Task: estimate the PBE result for the monoclinic Mg₂ZnSi₃N₆(010) surface (Cm, No. 8) (4.6 Å thin film).
Answer: electron affinity 3.91 eV